r2SCAN+rVV10 predicts that amorphous Ti0.85Bi0.08Si0.07O1.96 (remark: a learned potential made the glass; this method failed its lab check; its conductivities tend to be low) has an Allen-Feldman thermal conductivity at 300 K of 1.06 W/m·K and a thermal diffusivity a (T = 300 K) of 0.423 mm²/s.